diamond cubic Si (Fd-3m), Bi on Si's site next to interstitial Ni, net spin 0 μB at charge +1 and 1 μB at charge 0 by HSE06 + one-dimensional multiphonon theory (remark: the pair isn't bound at some charges; other routes probably dominate; such values missed their lab check badly, and real capture can be far faster) -> direct multiphonon electron capture cross-section at 300 K, charge state +1 1.8e-14 cm², direct multiphonon electron capture cross-section at 150 K, charge state +1 2.2e-14 cm², direct multiphonon electron capture cross-section at 450 K, charge state +1 1.8e-14 cm², direct multiphonon rate coefficient for electron capture at T = 300 K into the defect with initial charge q = +1 3.7e-07 cm³/s, activation energy of the electron capture cross-section near 300 K, charge state +1 0.00 eV
4H-SiC, complex formed by P at the Si position and a C monovacancy (P_{Si}–V_{C}), on the hexagonal site of Si and the quasi-cubic site of C, net spin 1 μB at charge 0 and 0 μB at charge -1 by HSE06 + one-dimensional multiphonon theory (remark: such values missed their lab check badly, and real capture can be far faster) -> direct multiphonon electron capture cross-section at 300 K, charge state 0 3.8e-15 cm², direct multiphonon electron capture cross-section at 150 K, charge state 0 4.6e-15 cm², direct multiphonon electron capture cross-section at 450 K, charge state 0 3.5e-15 cm², direct multiphonon rate coefficient for electron capture at T = 300 K into the defect with initial charge q = 0 7.5e-08 cm³/s, activation energy of the electron capture cross-section near 300 K, charge state 0 -0.01 eV
monoclinic InGaZnO4 (P2/m), complex formed by Al at the Ga position and a Ga monovacancy (Al_{Ga}–V_{Ga}), with its cations ordered, net spin 1 μB at charge 0 and 0 μB at charge -1 by r2SCAN + one-dimensional multiphonon theory with HSE06 coupling (remark: the spin is unsure; one charge is never the lowest (negative U); the carrier changes its orbital on the way; from an extrapolated curve; other routes probably dominate; such values missed their lab check badly, and real capture can be far faster) -> hole-capture cross section of the -1 charge state at 300 K, direct multiphonon process 1.6e-14 cm²
C-type Y2O3, Cl at the O position (Cl_{O}), net spin 1 μB at charge 0 and 2 μB at charge -1 by r2SCAN + one-dimensional multiphonon theory with HSE06 coupling (remark: the carrier changes its orbital on the way; from an extrapolated curve; such values missed their lab check badly, and real capture can be far faster) -> direct multiphonon electron capture cross-section at 300 K, charge state 0 1.1e-16 cm²